When a substitutional manganese atom in c-silicon (charge -1, spin 2, about Cs symmetry, nucleus: Si with 4 Si at 2.33 to 2.36 Å, 3.89 Å from the atom with the most spin, mean of 2 alike) is calculated with HSE06 hybrid DFT (remark: may be spin-contaminated; the isotropic part lacks core polarization), the isotropic ²⁹Si hyperfine coupling a is -5.32 MHz and the axial ²⁹Si hyperfine coupling b (A∥ = a + 2b) is -0.54 MHz.
We ran PBEsol at r2SCAN's lattice on boron replacing silicon paired with magnesium replacing silicon in low quartz (silica) (charge 0, C1 symmetry, local vibrational mode: the 2nd highest of 4) (remark: its lab check passed, but had no case like this) and found that its harmonic wavenumber is 1320 cm-1.
We ran ωB97M-V//r2SCAN+rVV10 on ClF3 adsorbed on hydroxylated wurtzite ZnO(10-10), with 3.0 terminal OH, 3.0 bridging OH and 3.0 H2O per nm² (coverage 0.75 per nm², intact) (remark: not checked against measurements; partly dissociated, with a bond stretched by over 18%; at best metastable, as a reacted form is lower in r2SCAN+rVV10; a bond of the surface opens) and found that its adsorption energy (negative if bound) is -0.77 eV.
We ran r2SCAN+rVV10 on rescaled rev-vdW-DF2 geometries on H in place of one Cu atom 2.1 Å below the Cu(111) surface (H sits at the side of the vacancy, whose formation is included) (remark: the same calculation in rev-vdW-DF2 missed its lab check on pure metals; metastable, as the impurity lies lower away from the site) and found that its substitution energy (H taken from gaseous ½ H2, Cu returned to solid Cu) is 1.21 eV and its segregation energy (from the like site 4.1 Å deep, negative if this site is favored) is -0.12 eV.
We ran DFT (PBEsol) on the band of the antisymmetric C-H stretch of CH3 bonded to Si (the lower in wavenumber of 2 such; 2 modes per cell) at the reacting site after the step SiMe3(NMe2) → SiMe3* + NMe2* on α-Al<sub>2</sub>O<sub>3</sub>(0001) surface without adsorbates (1.4 nm² cell) (remark: the product may have lower forms) and found that its mean length of the stretching bonds is 1.104 Å.
We ran optB88-vdW on rev-vdW-DF2 geometries on an ordered monolayer of the phosphonic acid C12H27O3P (R-PO(OH)2 → RPO3* + H2, R = dodecyl) on (110) face of bare tungsten (4.72 molecules per nm², 1 per cell) (remark: not checked against measurements) and found that its reaction energy per molecule (from the uncoated surface and the gas, negative if favourable) is -4.88 eV.
When an O atom (bonded to 2 In and 2 Zn; 2.97 Å from the defect) at an O vacancy holding one H (charge +1; as H on metal; the missing O was bonded to 1 In and 2 Zn; nearest metals Zn at 1.8 Å, In at 2.2 Å, Zn at 2.3 Å, In at 2.8 Å and Ga at 3.1 Å) in amorphous InGaZnO<sub>4</sub> quenched at 270 K/ps is calculated with r2SCAN meta-GGA (remark: such values missed their lab check; a learned potential made the glass; includes a lasting rearrangement of the glass), the quadrupole coupling C_Q of ¹⁷O is 1.89 MHz and the field-gradient asymmetry η is 0.80.
When Cl substituting for Bi in free-standing monolayer BiOCl is calculated with r2SCAN+rVV10 (remark: one charge is never the lowest in HSE06 (negative U); such values missed their lab check), the transition level above valence band (+2/+1) is 0.29 eV, the transition level below conduction band (+2/+1) is 2.91 eV, the transition level relative to the vacuum level (+2/+1) is -7.42 eV, the transition level above valence band (+1/0) is 0.09 eV, the transition level below conduction band (+1/0) is 3.10 eV and the transition level relative to the vacuum level (+1/0) is -7.62 eV.